First-principles data

## BaCu$_2$CoSe$_4$ in No. 40
r2SCAN results
RMS atomic displacement (Co, a axis, 298 K): 0.107 angstrom
square root of the b-axis mean-square displacement of Co at 298 K: 0.113 angstrom
√⟨u_c²⟩ of Co at 298 K: 0.109 angstrom
RMS atomic displacement (Se, a axis, 298 K): 0.112 angstrom
square root of the b-axis mean-square displacement of Se at 298 K: 0.123 angstrom
√⟨u_c²⟩ of Se at 298 K: 0.119 angstrom

## Ruddlesden–Popper KLaTiO$_4$
r2SCAN results
band center of the strongest IR absorption: 307 cm^-1
band strength A of the most intense IR absorption: 2817 km/mol
total IR intensity: 7385 km/mol
wavenumber of the highest-lying longitudinal polar phonon: 887 cm^-1

## Zr$_4$Zn$_2$O in No. 12
r2SCAN results
phonon energy ħω below which 50% of the resistivity ρ(77 K) arises: 13 meV

## pyrostilpnite (Ag$_3$SbS$_3$)
r2SCAN results
electronic contribution to the dielectric constant: 8.27
ionic contribution to the dielectric constant: 6.29
real part of the refractive index: 2.88
optical birefringence: 0.063
normal-incidence reflectivity from ε$_∞$: 0.234
clamped-ion polarisability: 26.3 Å³ per formula unit
expt.: Ag3SbS3 (pyrargyrite, R3c): refractive index 3.1 (at 589 nm), size of the birefringence 0.203 (at 589 nm)

## Cs2NaVO4 in P21/m, at 300 K
r2SCAN results
third-order anharmonic force in classically sampled thermal configurations as a percent of the harmonic force: 17
percentage contribution of four-phonon processes to the scattering of heat-carrying phonons: 22
percentage contribution of tunneling to thermal conductivity: 21

## CaLaMnMoO6 in Pc
r2SCAN+U results
mean force-constant self-term for Ca: 106 N/m
mean force-constant self-term for La: 182 N/m
mean force-constant self-term for Mn: 147 N/m
mean force-constant self-term for Mo: 473 N/m
mean force-constant self-term for O: 164 N/m

## YCo$_{12}$B$_6$ in No. 166
r2SCAN results
ΔV$_{ZP}$/V$_{static}$: 0.73 % of volume
volume V at T = 300 K: 9.88 Å^3/atom
ρ(300 K): 7.62 g cm⁻³
static-lattice bulk modulus: 220 GPa
bulk modulus K at T = 0 K: 214 GPa
bulk modulus K at T = 300 K: 210 GPa

## UNb3O10 in Fddd
r2SCAN+U results
remark: has imaginary modes; without LO-TO splitting
highest Γ-point phonon frequency: 967 cm^-1